According to HSE06, triclinic C20H30MnN16O4S2 (P-1) has a calculated smallest direct gap of 2.95 eV. According to r2SCAN+U, SrYPuO6 (P-31c) has a calculated smallest direct gap of 2.26 eV and a calculated energy gap including spin-orbit interaction of 1.82 eV. According to r2SCAN+rVV10, monoclinic Zr2TeS3 (C2/m) has a calculated smallest direct gap of 0.27 eV and a calculated energy gap including spin-orbit interaction of 0.09 eV. At the r2SCAN+U level, orthorhombic Mn2(HPO3)F2 (Pnma) shows a calculated smallest direct gap of 4.84 eV.